the gas-phase reaction WF6(NCMe) → WF6 + MeCN, NCMe: acetonitrile by r²SCAN-D4//PBE0-D3(BJ) (remark: this method missed its lab check; a ligand is only loosely held) => bond dissociation enthalpy at 298 K 4.7 kJ/mol
β-ZrF$_4$ (100) surface, ligand transfer F* + AlCl(CH3)2 → Cl* + AlF(CH3)2, which hands Cl to a top Zr atom (originally bonded to 6 F; already with 1 Cl in place of as many F), 1.54 nm² cell by transition-state theory on rev-vdW-DF2//r²SCAN+rVV10 (remark: r2SCAN+rVV10 missed its lab check on barriers; a higher saddle may lie on the way; a lower path may exist; the products lie above the transition state) => log10 of the rate of crossing the barrier in s⁻¹ (from the gas at 1 Torr, per free site, 350 °C) 4.5, log10 of the rate constant of crossing the barrier in s⁻¹ (from the adsorbed state, 150 °C) 4.9, log10 of the rate constant of crossing the barrier in s⁻¹ (from the adsorbed state, 250 °C) 6.3, log10 of the rate constant of crossing the barrier in s⁻¹ (from the adsorbed state, 350 °C) 7.3
4H-silicon carbide, B$_{\mathrm{i}}$ defect, net spin 1 μB at charge 0 and 0 μB at charge -1 by hybrid DFT (HSE06) (remark: one charge is never the lowest (negative U); such values missed their lab check) => emission width at 0 K (hole capture at charge -1) 0.39 eV
gas-phase reaction HfCl4 + cyclo[OSiH2OSiH2OSiH2OSiH2] → Hf(OSiH2OSiH2OSiH2OSiH2Cl)Cl3, second reactant: a molecular model of a siloxane ring of four Si; surface modeled: silica by ωB97M-V//ωB97X-D3(BJ) (remark: not checked against measurements; another of the model's groups binds in the highest saddle, which may lie too low) => activation enthalpy at 298 K (from separated reactants, singlet path) 19.1 kJ/mol
indium gallium zinc oxide (ZnInGaO$_4$) in R3m, No. 160, Mg$_{\mathrm{i}}$ defect, ordered model, charge +2, no free-carrier scattering, 1e20 defects/cm³, averaged over directions by HSE06 (partly with r²SCAN force constants) + T-matrix and Boltzmann transport (remark: the same calculation in r2SCAN missed its lab check on dopants that give free carriers; the defect's scattering is probably a little low; the real, disordered material conducts heat much less well) => lattice thermal conductivity at 300 K (free paths limited by boundaries to 20 nm) 4.68 W/(m K), lattice thermal conductivity at 300 K (free paths limited by boundaries to 100 nm) 7.84 W/(m K), lattice thermal conductivity at 300 K (free paths limited by boundaries to 1000 nm) 13.5 W/(m K)
ligand-exchange reaction MoCl$_4$ + Al(N(CH$_3$)$_2$)3 → Mo(N(CH$_3$)$_2$)Cl$_3$ + Al(N(CH$_3$)$_2$)2Cl in the gas phase by ωB97X-D3(BJ) => Mo-N distance (new bond in the first product) 1.86 Å, Mo-N Mayer bond order (new bond in the first product) 1.20, Hirshfeld charge on the Mo in the first product 0.61 e, Al-Cl distance (new bond in the second product) 2.10 Å, Al-Cl Mayer bond order (new bond in the second product) 1.13, Hirshfeld charge on the Al in the second product 0.57 e
ring opening of SiF$_2$O(SiH$_2$O) (a cluster model for strained SiO$_2$) by HF in water at the Si–O bond of SiF$_2$-O, 3 further explicit waters, etchant at 1 mol/L, associative path by ωB97M-V/SMD//B3LYP-D4 (remark: this method missed its lab check; rough, as its top isn't a saddle) => Gibbs energy barrier at 25 °C (largest rise from the reactants or any minimum reached first) 33.0 kJ/mol, log10 of the Eyring rate per bond in s⁻¹ (25 °C, 1 mol/L of etchant) 7.0, log10 of the second-order Eyring rate constant per bond in L mol⁻¹ s⁻¹ (25 °C, dilute limit) 7.0
polar orthorhombic (Pca21) Hf0.5Zr0.5O2 with Gd on 6.25% of the cation sites and compensating vacancies on 1.56% of the O sites, clamped to the polar phase's (111) plane at +2% biaxial strain, in its own lowest orientation, one quasi-random Hf15Zr15Gd2O63 cell by HSE06 on r²SCAN+rVV10 geometries (remark: not checked against measurements; 4f levels left out) => highest filled level relative to the polar Pca21 film's (aligned at the anions) 0.00 eV, lowest empty level relative to the polar Pca21 film's (aligned at the anions) 0.00 eV